PBE0-D3(BJ)//ωB97X-D3(BJ) predicts that the gas-phase dissociative electron attachment e⁻ + AsCl2(NEt2) → AsCl2⁻ + NEt2 (remark: not checked against measurements; a ground state's spin is unsure) has a thermochemical onset at 0 K of 0.77 eV.